{"compound": "platinum manganese (MnPt)", "space_group": "Pm-3m", "method": "r²SCAN", "largest atomic moment [μB]": 4.00, "magnetisation [T]": 0.22, "size of the spin polarisation at Fermi level [%]": 10, "lead of parallel spins over the best other order [meV per magnetic atom]": -194.3, "experiment": "MnPt (P4/mmm): ordered moment 4.3 μB (for Mn, atomically ordered)"}
{"compound": "FePt2Cu", "space_group": "P4/mmm", "method": "r²SCAN", "density [g/cm³]": 15.46, "energy above competing phases [meV/atom]": 21, "cohesive energy [eV/atom]": 5.29, "states at Fermi level [per eV per atom]": 0.29, "experiment": "density 14.9 g/cm³ (tulameenite)"}
{"compound": "RbAs", "space_group": "P212121", "method": "DD-r2SCANH with spin-orbit coupling", "excess of the least direct gap over the band gap by DD-r2SCANH [eV]": 0.00}
{"compound": "YNiGa", "space_group": "Pnma", "method": "r²SCAN", "shear modulus [GPa]": 30, "Young's modulus [GPa]": 83}
{"compound": "LiMg4GaO6", "space_group": "Fmmm", "method": "HSE", "formation energy [eV/atom]": -2.55}
{"compound": "MgAg2Sn", "space_group": "Pmma", "method": "GGA-PBE", "formation energy [eV/atom]": -0.12}
{"compound": "hexagonal lanthanum hydroxide", "method": "r²SCAN", "formation energy [eV/atom]": -2.09, "experiment": "formation enthalpy -1415.5 kJ/mol, or -2.0958 eV/atom"}
{"compound": "Ag2CdSiPo4", "space_group": "I-4", "method": "r2SCAN+rVV10", "volume [Å³/atom]": 34.2}